Simulation summary

compound; space group; theory; result
Pr(HF)(BF4)2F; P21/m; DFT (r2SCAN); "mean Bader basin volume (Pr) 16.0 Å³; mean Bader basin volume (B) 1.0 Å³; mean Bader basin volume (H) 0.9 Å³; mean Bader basin volume (F) 15.2 Å³"
Mg4NaP3; R-3m; r2SCAN shifted to the HSE06 gap; "refractive index at 589 nm (across c) 2.81; refractive index at 589 nm (along c) 2.95"
CdLiKS2; P3m1; DFT (r2SCAN); "hole mass (in the ab plane) 1.2 m_e; hole mass (along c) 4.7 m_e"
RhGeS3; P2_1/m; r2SCAN+rVV10; "mean Bader basin volume (Rh) 13.8 Å³; mean Bader basin volume (Ge) 13.4 Å³; mean Bader basin volume (S) 21.5 Å³"
AuScSe2; R-3m; r2SCAN+rVV10; electron effective mass 0.33 m_e
GaCaSrSi; Amm2; DFT (r2SCAN); "field gradient Vzz (Si) -1.86 ×10²¹ V/m²; field gradient's asymmetry (Si) 0.31"
CaTiSnP3O12; R3c; r2SCAN+U shifted to the HSE06 gap; "calculated onset above band gap 0.43 eV; onset of direct absorption at 10 per μm 5.87 eV; direct absorption at 589 nm 0.00 per μm; efficiency of an ideal solar cell 0.5 μm thick by direct absorption 2.5 %"
Cu3Pd4Y; P4/mmm; DFT (r2SCAN); "colour CIELAB (L*) 80; colour CIELAB (a*) -1; colour CIELAB (b*) 1; colour CIELAB (C*) 1"